Computed values

Q: What does PBEsol give for aluminum vanadate [Cmcm] (remark: doubtful)?
A: The me* is 2.26 m0.

Q: What does optB88-vdW give for Li2CdSiSe3Te [Cm]?
A: The me* is 0.18 m0.